Calculated properties

B2 CoSi by PBEsol+SOC => electronic density of states near the Fermi level (within about 0.2 eV) 0.901 states/eV per atom, largest on-site spin moment 0.476 Bohr magnetons, maximum on-site orbital magnetic moment (absolute value) 0.012 Bohr magnetons
orthorhombic Fe5 Ga1 (Cmmm, No. 65) by PBEsol+SOC => electronic density of states near the Fermi level (within about 0.2 eV) 0.804 states/eV per atom, largest on-site spin moment 2.424 Bohr magnetons, maximum on-site orbital magnetic moment (absolute value) 0.066 Bohr magnetons
hexagonal Al3 Cu1 Ge2 Mg3 (P-62m, No. 189) by r²SCAN => electronic density of states near the Fermi level (within about 0.2 eV) 0.276 states/eV per atom
rhombohedral Cr3 Hf2 Mn1 (R-3m, No. 166), +3.6% axial strain along [11-20] at fixed cross-section by GGA-PBEsol => electronic density of states near the Fermi level (within about 0.2 eV) 0.703 states/eV per atom, E(ε) − E(0) 17.05 meV per atom, σ (uniaxial, tension positive) 10.41 GPa